Calculated properties

At the Boltzmann equation in PET-MAD, on a structure that the potential relaxed and DFT didn't level, LaSeI [No. 14] (temperature: 300) shows an average phonon thermal conductivity at 300 K from Boltzmann transport with an ML potential of 1.07 W/m-K, a phonon thermal conductivity in the direction of highest conductivity at 300 K from Boltzmann transport calculations with an ML potential of 1.32 W/m-K, a κ_L along the lowest-κ direction at 300 K (MLIP, BTE) of 0.81 W/m-K, a MLIP-based Boltzmann-transport lattice thermal conductivity anisotropy (highest/lowest direction) at 300 K of 1.63, an isotropic average of κ_l at 300 K in the absence of isotopic disorder (MLFF-based Boltzmann transport calculation) of 1.08 W/m-K and a mean ratio of phonon linewidth to phonon frequency at 300 K from the Boltzmann equation with MLIP force constants of 2.4 %.